Cd2Hg3STe4 (Cm, #8), -0.8% uniaxial strain along [010]; N12; V/N 32.9 A^3/atom